Simulation summary

copper(I) tetrathiophosphate in P-43m, No. 215
functional: PET-OMAD-S (machine-learned potential)
bulk modulus K: 94 GPa

Zn3Al in Pm-3m, No. 221
functional: SevenNet-l3i5 (machine-learned potential)
formation energy per atom: 0.01 eV atom⁻¹

LaSeCl in Pnma, No. 62
functional: HSE06
calculated minimum direct energy gap: 2.163 eV

La2PtZn in Amm2, No. 38
functional: PBEsol
ν_H: 0.389
aggregate compressional wave velocity V_P: 3.020 km/s
aggregate shear-wave velocity V_S: 1.289 km/s
Debye temperature (elastic): 148.0 K

MgZn3S2Se2 in Pm
functional: HSE06
D_calc: 4.125 g/cm^3
mean NN distance: 2.390 Å
lattice parameter along the a axis: 6.487 Å
b: 3.978 Å
unit-cell edge length c: 6.904 Å
conventional unit cell angle β: 90.03 deg

Ti2Rh in I4/mmm, No. 139, biaxially strained by +1% in the (100) plane
functional: PET-MAD-S 1.6 (machine-learned potential)
volume per atom: 15.4 Å³ per atom

TiNb5 in Cmmm, No. 65, at 5 GPa
functional: HSE06
density of states N(E) averaged over approximately E_F ± 0.2 eV: 1.077 states/eV per atom

CsLi2Sb in R-3m, No. 166
functional: PBEsol
volume per atom: 31.1 Å³ per atom